Calculated properties

Task: estimate the B3LYP-D4/C-PCM with no outer waters result for the [GeCl(OH)4]⁻ anion in water (trigonal-bipyramidal geometry, singlet state).
Answer: bond distance between Ge and Cl 2.622 Å, d_min(Ge–OH) 1.796 Å and longest Ge–OH bond length 1.827 Å

Q: What does B3LYP-D4/C-PCM with no outer waters give for [GeCl(OH)3] in water (tetrahedral geometry, singlet state)?
A: The bond distance between Ge and Cl is 2.153 Å and the Ge–OH bond length is 1.771 Å.

Q: What does B3LYP-D4/C-PCM with no outer waters give for the GeCl6²⁻ ion in water solution (octahedral, S = 0)?
A: The bond distance between Ge and Cl is 2.349 Å.